Computed values

crystal	symmetry	method	remark	enthalpy of formation [eV per atom]
ordered In0.75Ga0.25Te0.25Se0.75	No. 6	optB88-vdW	-	-0.44
ordered HfTa0.5Nb0.5Ge	No. 115	PET-MAD-S 1.6 (machine-learned potential)	-	-0.64
ordered CaCuSb0.5As0.5	No. 187	DFT-r2SCAN	-	-0.84
Sr2PtSe	No. 123	DFT-r2SCAN	-	-1.51
WPtCu	I4mm	r2SCAN+rVV10	-	-0.04
TiCrIr6	No. 123	PET-OMat-S (machine-learned potential)	-	-0.46
CrMoPd8	No. 83	PET-OMat-S (machine-learned potential)	not the ground state	-0.08
Nb3V2CN4	No. 156	DFT-r2SCAN	doubtful: it includes the strain energy of another functional's geometry	-1.07
RbGaO2	I-42d	SCAN	doubtful: it includes the strain energy of another functional's geometry	-2.04
CaAgZn2Al	No. 44	MACE-MPA-0 (machine-learned potential)	-	-0.24
Ni5Si	No. 65	rev-vdW-DF2	-	-0.29
CaZrPt2	P4/mmm	r2SCAN+rVV10	doubtful: it includes the strain energy of another functional's geometry	-1.05
Ru3Zr2Si	No. 164	PET-OMAD-S (machine-learned potential)	-	-0.68
ZrSn2S5Se	No. 156	optB88-vdW	-	-0.90
Ba2PtSe	No. 123	MS2	doubtful: it includes the strain energy of another functional's geometry	-1.26
Cu3Au-type HfIr3	-	revTPSS	-	-0.81